Simulation summary

[HSE06 on r2SCAN geometries] amorphous InGaZnO4 cooled from the melt at 3 K/ps, O atom (bonded to 2 In, 1 Ga and 1 Zn; 3.76 Å from the defect) at interstitial H (charge -1; as a hydroxyl; nearest metals Zn at 2.3 Å, Ga at 2.3 Å, In at 2.5 Å, Ga at 2.8 Å and In at 2.8 Å) (remark: such values missed their lab check; a learned potential made the glass; it may ionize in a larger cell; metals trap two of the electrons, and in HSE06 such forms are almost never as stable as charge +1): quadrupole coupling C_Q of ¹⁷O = 1.75 MHz